Calculated properties

Calculations on the Ca-Y-Pt compound CaY2Pt [Pnma] with DFT (PBE) yield a magnetic moment per atom of 0.00 μB/atom.